WMoO6 in Pc, Cl substituting for O (site 3 of 6), 8.33% Cl | RPBE (remark: doubtful: the moment doesn't fit the electron count, so bands are partly filled on this k-mesh) | cell spin magnetic moment 0.520 Bohr magnetons | largest local magnetic moment (spin contribution) 0.248 Bohr magnetons
Y4MgZnS8 in F-43m, P substituting for S (next to 1 Zn), 12.5% P | r2SCAN meta-GGA | cell spin magnetic moment 1 Bohr magnetons | largest local magnetic moment (spin contribution) 0.329 Bohr magnetons
SnOS in #198, N dopant on an O site, 1 in every 16 substituted | PBE+D3(BJ) | cell spin magnetic moment 1.066 Bohr magnetons | largest local magnetic moment (spin contribution) 0.464 Bohr magnetons
4H-GeC, neutral Ge-site vacancy (site 1 of 2), (0001)-oriented, in-plane biaxial strain of -2%, supercell size 32 atoms | HSE06+D3(BJ) (remark: doubtful) | cell spin magnetic moment 0.500 Bohr magnetons | largest local magnetic moment (spin contribution) 0.377 Bohr magnetons